First-principles data

formula & space group & method & remark & E$_{mix}$ (ref. BaPb and SrPb, both Cmcm) [meV/atom] \\
\hline
BaSr3Pb4 & Cm & DFT-r2SCAN & doubtful: it includes the strain energy of another functional's geometry & 7.036 \\
BaSrPb2 & Pm & DFT-r2SCAN & doubtful: it includes the strain energy of another functional's geometry & 6.553 \\